tetragonal SrPbCl4 (P4/mmm) | DFT (LDA) | shear modulus (Hill average): 15.39 GPa | Young's modulus (Hill average): 41.65 GPa | elastic constant C11: 66.72 GPa | elastic constant C12: 45.24 GPa | elastic constant C13: 29.78 GPa
monoclinic InB3As2Sb2 (C2) | PET-OMat-S (machine-learned potential) | shear modulus (Hill average): 53.92 GPa | Young's modulus (Hill average): 133.2 GPa | highest zone-centre vibration of the computed cell: 568.6 cm⁻¹ | Poisson's ratio (Hill average): 0.236 | Vickers hardness (empirical estimate): 8.142 GPa | longitudinal speed of sound in a polycrystal: 5.206 km/s
trigonal GaGeO3 (P-31m) | PET-OMat-S (machine-learned potential) | shear modulus (Hill average): 48.53 GPa | Young's modulus (Hill average): 127.1 GPa | elastic constant C11: 258.3 GPa | elastic constant C12: 89.40 GPa | elastic constant C13: 54.17 GPa | elastic constant C33: 144.5 GPa
TiCo5 (P-62m) | PET-OMat-S (machine-learned potential) | shear modulus (Hill average): 72.53 GPa | Young's modulus (Hill average): 190.2 GPa | elastic constant C11: 264.4 GPa | elastic constant C12: 138.8 GPa | elastic constant C13: 95.18 GPa | elastic constant C33: 320.4 GPa
monoclinic Li2PbGeSe3S (Cm) | PET-OMat-S (machine-learned potential) | shear modulus (Hill average): 16.51 GPa | Young's modulus (Hill average): 40.27 GPa | highest zone-centre vibration of the computed cell: 348.3 cm⁻¹ | energy of mixing from Li2PbGeSe4 and Li2PbGeS4 in the I-42m structure: -0.947 meV/atom | Poisson's ratio (Hill average): 0.219 | longitudinal speed of sound in a polycrystal: 3.084 km/s
tetragonal NbRu2 (I4/mmm) | PET-OMat-S (machine-learned potential) | shear modulus (Hill average): 69.39 GPa | Young's modulus (Hill average): 189.4 GPa | elastic constant C11: 408.5 GPa | elastic constant C12: 106.1 GPa | elastic constant C13: 187.1 GPa | elastic constant C33: 320.9 GPa
triclinic In2AlGa3Sb6 (P1) | MACE-MPA-0 (machine-learned potential) | shear modulus (Hill average): 22.62 GPa | Young's modulus (Hill average): 58.40 GPa | Poisson's ratio (Hill average): 0.291 | Vickers hardness (empirical estimate): 3.416 GPa | longitudinal speed of sound in a polycrystal: 3.835 km/s | transverse speed of sound in a polycrystal: 2.083 km/s
monoclinic Cd2BeZnS2Se2 (Pm) | MACE-MPA-0 (machine-learned potential) | shear modulus (Hill average): 22.98 GPa | Young's modulus (Hill average): 60.78 GPa | highest zone-centre vibration of the computed cell: 480.7 cm⁻¹ | Poisson's ratio (Hill average): 0.322 | longitudinal speed of sound in a polycrystal: 4.332 km/s | transverse speed of sound in a polycrystal: 2.219 km/s
hexagonal Ta2P3 (P-6m2) | PET-MAD-S 1.6 (machine-learned potential) | shear modulus (Hill average): 87.61 GPa | Young's modulus (Hill average): 219.2 GPa | elastic constant C11: 223.9 GPa | elastic constant C12: 52.84 GPa | elastic constant C13: 112.6 GPa | elastic constant C33: 409.4 GPa
orthorhombic AgCuZn2 (Pmmn) | PET-OMat-S (machine-learned potential) | shear modulus (Hill average): 18.52 GPa | Young's modulus (Hill average): 52.22 GPa | highest zone-centre vibration of the computed cell: 201.3 cm⁻¹ | Poisson's ratio (Hill average): 0.410 | longitudinal speed of sound in a polycrystal: 3.764 km/s | transverse speed of sound in a polycrystal: 1.468 km/s
Hg4SnPb3S4 (P3m1) | DFT-PBEsol | shear modulus (Hill average): 11.91 GPa | Young's modulus (Hill average): 31.59 GPa | elastic constant C11: 52.82 GPa | elastic constant C12: 21.23 GPa | elastic constant C13: 23.93 GPa | elastic constant C33: 34.69 GPa
YLa2Al2 (Cmmm) | PET-MAD-S 1.6 (machine-learned potential) (remark: doubtful: it relaxed to a cell whose proportions differ from the given one's by over 8%) | shear modulus (Hill average): 18.26 GPa | Young's modulus (Hill average): 47.71 GPa | Poisson's ratio (Hill average): 0.306 | longitudinal speed of sound in a polycrystal: 3.715 km/s | transverse speed of sound in a polycrystal: 1.963 km/s | elastic Debye temperature: 211.5 K
monoclinic Cd4Se3O (Cm) | DFT-r2SCAN | shear modulus (Hill average): 12.20 GPa | Young's modulus (Hill average): 33.71 GPa | highest zone-centre vibration of the computed cell: 390.4 cm⁻¹ | energy of mixing from CdSe and CdO in the P63mc structure: 81.05 meV/atom | Poisson's ratio (Hill average): 0.382 | longitudinal speed of sound in a polycrystal: 3.319 km/s
cubic NaLiSe (F-43m) | PET-OMAD-S+D3(BJ) (machine-learned potential) | shear modulus (Hill average): 13.48 GPa | Young's modulus (Hill average): 35.88 GPa | elastic constant C11: 59.10 GPa | elastic constant C12: 23.56 GPa | elastic constant C44: 11.19 GPa | Poisson's ratio (Hill average): 0.331
CdHg3STe3 (R3m) | DFT (LDA) | shear modulus (Hill average): 13.17 GPa | Young's modulus (Hill average): 36.27 GPa | elastic constant C11: 68.95 GPa | elastic constant C12: 40.12 GPa | elastic constant C13: 36.55 GPa | elastic constant C33: 78.84 GPa
monoclinic Cs3RbAg2P2 (Pm) | SevenNet-l3i5 (machine-learned potential) | shear modulus (Hill average): 5.49 GPa | Young's modulus (Hill average): 14.38 GPa | Poisson's ratio (Hill average): 0.310 | longitudinal speed of sound in a polycrystal: 2.131 km/s | transverse speed of sound in a polycrystal: 1.118 km/s | elastic Debye temperature: 112.8 K
triclinic Rb2LuGaBr5Cl (P1) | DFT-r2SCAN (remark: doubtful: the cell is unstable against strain in DFT) | shear modulus (Hill average): 5.85 GPa | Young's modulus (Hill average): 15.78 GPa | Poisson's ratio (Hill average): 0.350 | longitudinal speed of sound in a polycrystal: 2.512 km/s | transverse speed of sound in a polycrystal: 1.207 km/s | elastic Debye temperature: 123.3 K
ScInS2 (P63/mmc) | PET-OMAD-S (machine-learned potential) | shear modulus (Hill average): 30.62 GPa | Young's modulus (Hill average): 76.94 GPa | elastic constant C11: 90.21 GPa | elastic constant C12: 28.24 GPa | elastic constant C13: 32.05 GPa | elastic constant C33: 111.3 GPa
orthorhombic Ga2AlPN2 (Imm2) | PET-OMAD-S (machine-learned potential) | shear modulus (Hill average): 65.68 GPa | Young's modulus (Hill average): 169.7 GPa | Poisson's ratio (Hill average): 0.292 | Vickers hardness (empirical estimate): 9.918 GPa | longitudinal speed of sound in a polycrystal: 7.013 km/s | transverse speed of sound in a polycrystal: 3.802 km/s
tetragonal HfMoN (P4/nmm) | PET-MAD-S 1.6 (machine-learned potential) | shear modulus (Hill average): 154.9 GPa | Young's modulus (Hill average): 381.1 GPa | elastic constant C11: 432.2 GPa | elastic constant C12: 155.2 GPa | elastic constant C13: 134.0 GPa | elastic constant C33: 411.2 GPa
TiNiCu2 (P4/nmm) | MACE-MPA-0 (machine-learned potential) | shear modulus (Hill average): 37.72 GPa | Young's modulus (Hill average): 104.1 GPa | elastic constant C11: 164.0 GPa | elastic constant C12: 154.9 GPa | elastic constant C13: 107.1 GPa | elastic constant C33: 241.4 GPa
Nb3Mo2WB6 (C2) | MACE-MPA-0 (machine-learned potential) | shear modulus (Hill average): 191.0 GPa | Young's modulus (Hill average): 481.5 GPa | Poisson's ratio (Hill average): 0.261 | longitudinal speed of sound in a polycrystal: 8.057 km/s | transverse speed of sound in a polycrystal: 4.584 km/s | elastic Debye temperature: 683.1 K
rhombohedral CdGa4Sb4S (R3m) | DFT-PBEsol | shear modulus (Hill average): 28.35 GPa | Young's modulus (Hill average): 72.05 GPa | elastic constant C11: 95.97 GPa | elastic constant C12: 33.09 GPa | elastic constant C13: 27.49 GPa | elastic constant C33: 103.1 GPa
tetragonal In4NAs2Bi (I-4) | SevenNet-l3i5 (machine-learned potential) | shear modulus (Hill average): 15.97 GPa | Young's modulus (Hill average): 42.42 GPa | elastic constant C11: 56.59 GPa | elastic constant C12: 32.58 GPa | elastic constant C13: 33.99 GPa | elastic constant C33: 55.73 GPa
Sc2AlN3 (P-3m1) | DFT-PBEsol | shear modulus (Hill average): 156.8 GPa | Young's modulus (Hill average): 381.9 GPa | elastic constant C11: 450.0 GPa | elastic constant C12: 125.3 GPa | elastic constant C13: 98.15 GPa
monoclinic In2SbGaAlAs5 (Cm) | MACE-MPA-0 (machine-learned potential) (remark: doubtful: the cell is unstable against strain in DFT) | shear modulus (Hill average): 9.25 GPa | Young's modulus (Hill average): 26.13 GPa | Poisson's ratio (Hill average): 0.412 | longitudinal speed of sound in a polycrystal: 3.558 km/s | transverse speed of sound in a polycrystal: 1.377 km/s | elastic Debye temperature: 153.1 K
trigonal MgTlAsCl6 (P312) | PET-OMat-S (machine-learned potential) | shear modulus (Hill average): 7.31 GPa | Young's modulus (Hill average): 19.29 GPa | elastic constant C11: 37.09 GPa | elastic constant C12: 17.55 GPa | elastic constant C13: 11.55 GPa | elastic constant C33: 18.27 GPa
tetragonal MgHgZn2Te4 (P-4m2) | SevenNet-l3i5 (machine-learned potential) | shear modulus (Hill average): 15.51 GPa | Young's modulus (Hill average): 41.06 GPa | elastic constant C11: 64.03 GPa | elastic constant C12: 18.80 GPa | elastic constant C13: 33.04 GPa | elastic constant C33: 51.77 GPa
tetragonal SrMgSi3 (I-4m2) | PET-MAD-S 1.6 (machine-learned potential) | shear modulus (Hill average): 11.95 GPa | Young's modulus (Hill average): 33.53 GPa | elastic constant C11: 85.71 GPa | elastic constant C12: 33.60 GPa | elastic constant C13: 51.52 GPa | elastic constant C33: 75.69 GPa
rhombohedral CdAlSbS (R3m) | DFT-PBEsol | shear modulus (Hill average): 23.50 GPa | Young's modulus (Hill average): 61.67 GPa | elastic constant C11: 91.41 GPa | elastic constant C12: 37.17 GPa | elastic constant C13: 33.72 GPa
monoclinic Zn7SeS5Te (Cm) | PET-OMAD-S (machine-learned potential) | shear modulus (Hill average): 31.42 GPa | Young's modulus (Hill average): 81.78 GPa | highest zone-centre vibration of the computed cell: 328.5 cm⁻¹ | energy of mixing from Zn7Se6Te and Zn7S6Te in the Imm2 structure: 1.587 meV/atom | Poisson's ratio (Hill average): 0.301 | longitudinal speed of sound in a polycrystal: 4.842 km/s
monoclinic Na2ZnSnSe3S (Cm) | PET-OMat-S (machine-learned potential) | shear modulus (Hill average): 7.05 GPa | Young's modulus (Hill average): 19.69 GPa | highest zone-centre vibration of the computed cell: 300.4 cm⁻¹ | energy of mixing from Na2ZnSnS4 and Na2ZnSnSe4 in the I-42m structure: 2.257 meV/atom | Poisson's ratio (Hill average): 0.396 | longitudinal speed of sound in a polycrystal: 3.361 km/s